We ran r2SCAN+rVV10 on a free-standing HfO2 slab (parent phase: antipolar orthorhombic Pbca, orientation: (211), cation layers: 5) (indexed with a = 10.0 Å, b = 5.2 Å, c = 5.0 Å, coverage of 3 HF per 89 Å² on each surface) (remark: not checked against measurements) and found that its average metal–OH bond length of surface μ_2-OH is 2.14 Å and its mean Bader charge of surface μ_2-OH is -0.66 e.